Compound; Symmetry; Functional; Remark; Result; measured
HfN2Ti2; R-3m; DFT (r2SCAN); -; enthalpy of formation -1.61 eV/atom; -
B2DyRu; Pnma; DFT (r2SCAN); -; average volume per atom 12.3 Å³/atom; -
TaVO4; I41md; DFT (r2SCAN); -; bulk modulus B0 233 GPa; -
CLaMn; P4/nmm; r2SCAN+rVV10; the magnetic order is undecided; "largest atomic magnetic moment 1.80 μ_B; μ0M 0.39 T; Fermi-level spin polarization magnitude 28 %; energy of the lowest non-ferromagnetic order relative to the ferromagnetic state 5 meV per magnetic atom"; -
GeRuSm; P4/nmm; DFT (r2SCAN); -; "plasma energy ħω_p (r2SCAN) 3.20 eV; 300 K resistivity of 8-nm-wide square nanowires calculated with the r²SCAN functional 71.0 micro-ohm cm; phonon-limited resistivity at 77 K from the Ziman formula (r2SCAN) 10.61 micro-ohm cm; electron transport lifetime τtr at 300 K (Drude model, r2SCAN) 8.2 fs; phonon-limited temperature coefficient of resistivity α (r2SCAN, 300 K) 0.352 % per K; electrical resistivity anisotropy ratio (max/min) 1.11"; -
Be4Te3Se; P-4m2; DFT (r2SCAN); -; enthalpy of formation -0.56 eV/atom; -
HP3-silicon disulfide; -; perturbation theory (r2SCAN); -; electronic relative permittivity εel provided to AMSET 4.8; -
Ba9CN10Nb2O; P-1; r2SCAN+rVV10; -; "modulus of rigidity (G) 27 GPa; E 70 GPa"; -
Ag2CdS3SeSi; Cm; DD-RSH-CAM with spin-orbit coupling; -; theoretical excess of the smallest direct bandgap over the fundamental bandgap at the DD-RSH-CAM level 0.17 eV; -
Cu2MgSiTe4; I-42m; DFT (r2SCAN); -; theoretical smallest direct gap 1.08 eV; -
germanium telluride; Pnma; r2SCAN+D4; -; enthalpy of formation -0.02 eV/atom; GeTe (R3m): formation enthalpy = -7.8 kcal/mol (298 K)
(001) triclinic Al11Mn4 surface; -; DFT (r2SCAN); -; workfunction 4.32 eV; -
CuGaO3SSr2; P4/nmm; phonons at Γ and the response to a field (r2SCAN+rVV10); -; "total (electronic + ionic) dielectric constant passed to AMSET 14.4; effective polar phonon energy 48 meV"; -
AsCuGa2S2; I-4m2; r2SCAN+rVV10; -; "density 4.80 g/cm³; energy above the lowest-energy combination of other phases 39 meV per atom; cohesive energy (E_coh) 3.82 eV/atom"; -
perovskite calcium titanate; Pnma; DFT (r2SCAN); -; "density 4.06 g/cm³; energy above the lowest-energy combination of other phases -32 meV per atom; cohesive energy (E_coh) 6.50 eV/atom"; density = 4.05 g/cm³ (perovskite, synthetic)
Sc5AsSe4; I4/m; anisotropic Eliashberg theory in r2SCAN; -; anisotropic Migdal–Eliashberg critical temperature Tc calculated with r²SCAN 2.0 K; -